HSE06 predicts that intermetallic Ag3Zn (#221) has a calculated energy gap of 0.00 eV.
r2SCAN gives the indium niobium oxide InNbO4 (#13) (under uniaxial strain of +1.6% in the [100] direction) a first-shell In bond distance (max.) of 2.255 Å and an average transverse strain of -0.632 %.
r2SCAN+rVV10 predicts that the molybdenum niobium telluride Mo2NbTe6 (#12) has a formation energy from the elements of -0.29 eV/atom.
r2SCAN gives intermetallic TiNi5Cu10 (#65) a formation energy from the elements of 0.01 eV/atom.
rev-vdW-DF2+SOC gives the chromium manganese selenide Cr3MnSe8 (#166) (-4.5% equibiaxial strain in (0001)) a magnetic moment per atom of 0.78 μB/atom.
PET-OMat-S (machine-learned potential) gives CoNi2Zn (P4/mmm) a bulk modulus of 173 GPa.
MACE-MPA-0 (machine-learned potential) gives CrPt2Al4 (R-3m) a stiffness matrix element C44 of 73.31 GPa, a Poisson's ratio (Voigt–Reuss–Hill average) of 0.277, a longitudinal acoustic velocity (polycrystalline average) of 5.533 km s⁻¹, a transverse acoustic velocity vT in polycrystalline form of 3.073 km s⁻¹ and a Debye temperature derived from elastic moduli of 409.1 K.
SG4 predicts that C22H18O2 (#2) (at 1 GPa) (remark: doubtful) has a hole effective mass (harmonic mean over directions) of 3.487 m₀.